DFT results

According to SCAN, orthorhombic SnHfSrPbO$_{6}$ in Pmmm (12 GPa) has a hole effective mass (harmonic mean over directions) of 0.594 m0.

According to DFT (PBEsol), orthorhombic SnTi$_{2}$Ba$_{3}$O$_{9}$ in Cmmm ((010) in-plane biaxial strain of +1.5%, no out-of-plane cell relaxation) has a strain energy per atom of 6.742 meV atom⁻¹ and an avg. in-plane stress (+ = tension) of 5.715 GPa.

At the DFT (PBE) level, tetragonal NiNb$_{4}$P in P4/mcc shows a formation enthalpy of -0.45 eV atom⁻¹.

According to PET-OMat-S (machine-learned potential), trigonal Hg$_{2}$CdZnS$_{2}$Te$_{2}$ in P3m1 ((0001) biaxial strain, ε = -2%) has a volume of 29.1 Å3/atom.